{"compound": "Ni₃Ga", "space_group": "I4/mmm", "method": "PET-MAD-S 1.6 (machine-learned potential)", "cell volume per atom [Å³ per atom]": 11.0}
{"compound": "ErCoC", "space_group": "P42/mmc", "system": "+1.6% uniaxial strain along [100]", "method": "DFT (r2SCAN)", "remark": "doubtful: the cells may be in different spin or electronic states, so their differences needn't come from the stated change", "cell volume per atom [Å³ per atom]": 14.8}
{"compound": "Li₂SnGeS₄", "space_group": "Cm", "method": "DFT (PBEsol)", "cell volume per atom [Å³ per atom]": 20.4}
{"compound": "Ti₄CoCu", "space_group": "P4/mmm", "method": "MACE-MPA-0 (machine-learned potential)", "cell volume per atom [Å³ per atom]": 15.0}
{"compound": "Ti₃TaCo₄Al₄", "space_group": "Pmm2", "method": "DFT (r2SCAN)", "cell volume per atom [Å³ per atom]": 13.6}
{"compound": "Ba₂SrTi₃O₉", "space_group": "Cm", "method": "rigid-ion Morse (force field)", "remark": "doubtful", "cell volume per atom [Å³ per atom]": 12.6}
{"compound": "Pd8Ag3", "space_group": "C2/m", "method": "DFT (PBEsol)", "cell volume per atom [Å³ per atom]": 15.1}
{"compound": "CdHg₂Zn₃Se₆", "space_group": "Pmm2", "method": "DFT (PBEsol)", "cell volume per atom [Å³ per atom]": 25.4}
{"compound": "PdPt₇Sn", "space_group": "Imm2", "method": "DFT (r2SCAN)", "cell volume per atom [Å³ per atom]": 15.7}
{"compound": "In₂SnS₄", "space_group": "Cmcm", "method": "DFT (PBEsol)", "cell volume per atom [Å³ per atom]": 21.6}
{"compound": "MoPd₇", "space_group": "I4/mmm", "system": "biaxially strained by -1.5% in the (100) plane", "method": "hybrid DFT (HSE06)", "cell volume per atom [Å³ per atom]": 14.6}
{"compound": "NbW₄Mo₅", "space_group": "P4/mmm", "system": "uniaxial strain ε = -2% along [001]", "method": "PET-MAD-S 1.6 (machine-learned potential)", "cell volume per atom [Å³ per atom]": 15.9}